Calculated properties

crystal	space group	case	theory	QB(Be, TS) from Bader charge analysis [e]	magnetic moment of Be at the transition state [Bohr magnetons]	defect relaxation volume in the saddle-point configuration [Å^3]	shortest Be-Ni interatomic distance at the saddle point [Å]	shortest Be-Si interatomic distance at the saddle point [Å]
Ni3Si	Pm-3m, cubic	Be(i) diffusion	DFT-r2SCAN	1.56	0	16.6	2.12	2.49